Calculated properties

At the r2SCAN level, the 119Sn Mössbauer spectrum of Zr₅Sn₂Si₂ in #64 shows an isomer shift against CaSnO3 or SnO2 (Sn) of 1.89 mm/s, a quadrupole splitting (Sn) of -1.35 mm/s, a field gradient Vzz (Sn) of 15.9 ×10²¹ V/m² and a field gradient's asymmetry (Sn) of 0.40.
At the r²SCAN+rVV10 level, the 119Sn Mössbauer spectrum of PtSnBi₃ in #12 shows an isomer shift against CaSnO3 or SnO2 (Sn) of 2.61 mm/s, a quadrupole splitting (Sn) of -1.90 mm/s, a field gradient Vzz (Sn) of 22.9 ×10²¹ V/m² and a field gradient's asymmetry (Sn) of 0.05.
According to r2SCAN, the 119Sn Mössbauer spectrum of YPdSn in P-62m has an isomer shift against CaSnO3 or SnO2 (Sn) of 1.69 mm/s, a quadrupole splitting (Sn) of -0.82 mm/s, a field gradient Vzz (Sn) of 9.48 ×10²¹ V/m² and a field gradient's asymmetry (Sn) of 0.51.
According to r2SCAN, the 119Sn Mössbauer spectrum of InSnF₅ in #71 has an isomer shift against CaSnO3 or SnO2 (Sn) of 4.53 mm/s, a quadrupole splitting (Sn) of 0.85 mm/s, a field gradient Vzz (Sn) of 8.97 ×10²¹ V/m² and a field gradient's asymmetry (Sn) of 0.97.
At the r²SCAN+rVV10 level, the 119Sn Mössbauer spectrum of Pb3SnCl8 in C2 shows an isomer shift against CaSnO3 or SnO2 (Sn) of 3.99 mm/s, a quadrupole splitting (Sn) of -0.72 mm/s, a field gradient Vzz (Sn) of 7.55 ×10²¹ V/m² and a field gradient's asymmetry (Sn) of 0.97.
According to r²SCAN+rVV10, the 119Sn Mössbauer spectrum of Sn(SCN)F in Pnma has an isomer shift against CaSnO3 or SnO2 (Sn) of 3.70 mm/s, a quadrupole splitting (Sn) of 1.67 mm/s, a field gradient Vzz (Sn) of -20.0 ×10²¹ V/m² and a field gradient's asymmetry (Sn) of 0.25.
According to r2SCAN, the 119Sn Mössbauer spectrum of Sc₄Zn₃Sn in #166 has an isomer shift against CaSnO3 or SnO2 (Sn) of 1.79 mm/s, a quadrupole splitting (Sn) of -0.10 mm/s, a field gradient Vzz (Sn) of 1.16 ×10²¹ V/m² and a field gradient's asymmetry (Sn) of 0.00.
At the r2SCAN level, the 119Sn Mössbauer spectrum of La₃Ir₈Sn in #160 shows an isomer shift against CaSnO3 or SnO2 (Sn) of 2.52 mm/s, a quadrupole splitting (Sn) of 0.49 mm/s, a field gradient Vzz (Sn) of -5.86 ×10²¹ V/m² and a field gradient's asymmetry (Sn) of 0.00.
At the r²SCAN+rVV10 level, the 119Sn Mössbauer spectrum of Fr3Sn2Br7 in I4/mmm shows an isomer shift against CaSnO3 or SnO2 (Sn) of 4.05 mm/s, a quadrupole splitting (Sn) of 0.01 mm/s, a field gradient Vzz (Sn) of -0.138 ×10²¹ V/m² and a field gradient's asymmetry (Sn) of 0.00.
According to r2SCAN, the 119Sn Mössbauer spectrum of MgSn4 in I4/mmm has an isomer shift against CaSnO3 or SnO2 (Sn) of 2.27 mm/s, a quadrupole splitting (Sn) of 1.09 mm/s, a field gradient Vzz (Sn) of -12.0 ×10²¹ V/m² and a field gradient's asymmetry (Sn) of 0.75.
According to r2SCAN, the 119Sn Mössbauer spectrum of TiSn in Pnma has an isomer shift against CaSnO3 or SnO2 (Sn) of 1.80 mm/s, a quadrupole splitting (Sn) of -0.73 mm/s, a field gradient Vzz (Sn) of 8.71 ×10²¹ V/m² and a field gradient's asymmetry (Sn) of 0.21.
At the r2SCAN level, the 119Sn Mössbauer spectrum of La₆SnSb in #123 shows an isomer shift against CaSnO3 or SnO2 (Sn) of 1.75 mm/s, a quadrupole splitting (Sn) of -0.03 mm/s, a field gradient Vzz (Sn) of 0.32 ×10²¹ V/m² and a field gradient's asymmetry (Sn) of 0.00.